With vdW-DF2, we obtain for VZr2Ta3Hf3 (#146) (remark: doubtful: it includes the strain energy of another functional's geometry) an energy of mixing from HfTaZr and HfTaV in the P3m1 structure of -26.13 meV/atom.